First-principles data

compound & space group & functional & volume per atom [Å^3/atom] \\
\hline
Sr$_2$Fe$_2$As$_2$N & C2/m, monoclinic & PBEsol & 17.8 \\
Fe$_3$Al & Pm$\bar{3}$n, cubic & r2SCAN & 12.4 \\